DFT results

compound & space group & system & theory & remark & photoluminescence linewidth at 300 K for recombination of a conduction-band electron with the defect in charge state -1 [eV] \\
\hline
SrY2O4 & Cmcm & Sr vacancy & r²SCAN with HSE06 band edges & further charges may be stable & 0.65 \\